Computed values

crystal  case  functional  remark  backward pull on the HfF5 unit 15.97 fs into the trajectory [eV/Å]  backward pull on the HfF5 unit 32.35 fs into the trajectory [eV/Å]  backward pull on the HfF5 unit 53.14 fs into the trajectory [eV/Å]  backward pull on the HfF5 unit 72.81 fs into the trajectory [eV/Å]  backward pull on the HfF5 unit 93.38 fs into the trajectory [eV/Å]  backward pull on the HfF5 unit 117.95 fs into the trajectory [eV/Å]
rearranged form of amorphous HfO2 with F, then modified (O replaced by 2 F: 3.3 per nm²)  recoil ejection of HfF5 from the surface, kick along the outward normal to the group HfF5 as a whole with ligands that it shared with its neighbours, which has 1 Hf-O, 1 Hf-F and 4 F-Hf bonds to the surface and whose Hf lies 2.21 Å below the highest atom, 1.19 nm² cell at 0 K, one trajectory after a recoil of 15.99 eV  r2SCAN molecular dynamics  may be off, as the trajectory didn't conserve energy well; a learned potential made the glass  5.82  4.71  3.15  2.30  1.49  1.36